At the LAK level, Sn2SeO5 (P-421c) (on the lattice of Sn2SO5) shows a calculated lowest direct band-gap energy E_dir of 3.142 eV.
At the r²SCAN level, ScInAl2N4 (C2/m) shows an electron effective mass m* of 0.61 m₀.
At the DD-RSH-CAM level, C5H4N2O2 (P21/m) shows a calculated bandgap of 6.60 eV.
According to DFT-LDA, Ni2PdAl (P4/mmm) (on the lattice of PdPt2Al) has a mean density of states in a window of roughly ±0.2 eV centred on EF of 1.367 states/eV per atom, a mean carrier speed at the Fermi energy of 2.013 10⁵ m/s, a spin polarization near the Fermi level of -10.67 % and a largest atomic spin magnetic moment of 0.088 μB.
At the r²SCAN level, ScAgSe2 (R-3m) shows an orientationally averaged effective hole mass (harmonic average) of 0.294 m₀.
At the DFT-LDA level, Ru2AgCu5 (P3m1) shows a mean density of states in a window of roughly ±0.2 eV centred on EF of 0.785 states/eV per atom.
According to r²SCAN, MgB4 (Pnma) (under biaxial strain of +3.6% in the (001) plane, other dimensions fixed) has a calculated lowest direct band-gap energy E_dir of 0.545 eV.
At the r²SCAN level, FeMnNi3 (Cmcm) shows an atomic volume of 11.6 Å^3/atom.